DFT results

Calculations on interstitial Co in AlSb in F-43m with DD-RSH-CAM yield a d_NN(Co–Al) at q = +1 of 2.63 Å and a d_NN(Co–Al) at q = 0 of 2.62 Å.